Calculated properties

ScFe2GaC (Cmcm) by r²SCAN -> D(E_F) 0.47 per eV per atom
tetragonal Mg3Rh5Si2 (P4/mbm) by r²SCAN -> D(E_F) 0.31 per eV per atom
tetragonal ordered Hf0.5Ti2.5In (I4/mmm) by r²SCAN -> D(E_F) 0.73 per eV per atom
tetragonal AlPd6Pt (P4/mmm) by r²SCAN -> D(E_F) 1.16 per eV per atom
tetragonal CoNiPd (I4mm) by r²SCAN -> D(E_F) 0.74 per eV per atom
orthorhombic Co6Fe5Ga (Immm) by r²SCAN -> D(E_F) 0.18 per eV per atom
orthorhombic B4MoV3 (Pmm2) by r²SCAN -> D(E_F) 0.38 per eV per atom
rhombohedral SScTeY (R3m) by r²SCAN -> D(E_F) 0.12 per eV per atom
cubic CRh6Zr2 (Fm-3m) by r²SCAN -> D(E_F) 0.72 per eV per atom
monoclinic Cu2Ti3Zn (P2/m) by r²SCAN -> D(E_F) 0.55 per eV per atom
orthorhombic BaFN2 (Pmmn) by r²SCAN -> D(E_F) 0.048 per eV per atom
rhombohedral Cr3K3Se8Ta (R-3m) by r2SCAN+rVV10 -> D(E_F) 0.16 per eV per atom
Sr2Au6GeSi (Pmmn) by r²SCAN -> D(E_F) 0.39 per eV per atom
trigonal CrIrO6Pd (P-31c) by r²SCAN -> D(E_F) 0.27 per eV per atom
monoclinic Au8In3Sr3 (C2/m) by r²SCAN -> D(E_F) 0.41 per eV per atom
tetragonal CGa2Mn6 (P4/mmm) by r²SCAN -> D(E_F) 0.50 per eV per atom
orthorhombic CaGa3Ni (Cmcm) by r²SCAN -> D(E_F) 0.28 per eV per atom
cubic Ni3S4Ti (P-43m) by r²SCAN -> D(E_F) 0.33 per eV per atom
Y4BiPSe2 (P2/m) by r2SCAN+rVV10 -> D(E_F) 0.38 per eV per atom
tetragonal Al4FeGe2La2 (I4/mmm) by r²SCAN -> D(E_F) 0.28 per eV per atom
orthorhombic Bi2GePd3 (Cmc2_1) by r²SCAN -> D(E_F) 0.31 per eV per atom
monoclinic CuSe4SrTh (P2_1/m) by r2SCAN+rVV10 -> D(E_F) 0.078 per eV per atom
orthorhombic Cu2IrY6 (Immm) by r²SCAN -> D(E_F) 0.83 per eV per atom
Ca3RhSi3 (Cmcm) by r²SCAN -> D(E_F) 0.47 per eV per atom